transition-state theory on optB88-vdW//r2SCAN+rVV10 (no better than guessing on published processes) run on bare ruthenium(0001) versus amorphous Al2O3, OH coverage 7.2 nm⁻², initial uptake of bis(ethylcyclopentadienyl)ruthenium after the inhibitor 3-hexyne (100 Pa; a full layer wherever it stays), precursor partial pressure 10 Pa (remark: r2SCAN+rVV10 missed its lab check on sticking probabilities; first steps on ideal surfaces, not a film's selectivity; one patch of a glass that a learned potential made; the limits are for a further step that takes 1 s or no time; the slab has a lower form; this approach missed its lab check on selectivity; uptake on Ru(0001) is rough) finished: lower limit of log10 of the uptake-rate ratio Ru(0001)/Al2O3 at 150 °C = -17.2, orders of magnitude by which uptake on Ru(0001) is faster than on Al2O3 at 150 °C, upper limit = -3.1